Task: estimate the GGA-PBEsol result for Mo$_{4}$Rh$_{3}$Pt [Fmm2, No. 42] (remark: without LO-TO splitting).
Answer: maximum zone-center phonon frequency (no LO-TO splitting) 255 1/cm